First-principles data

1. chalcopyrite magnesium silicon arsenide: PBEsol (remark: without LO-TO splitting) top optical phonon 389 cm⁻¹
2. PtSe2 (platinum(IV) selenide), 2D slab: PBEsol+SOC (remark: without LO-TO splitting) top optical phonon 232 cm⁻¹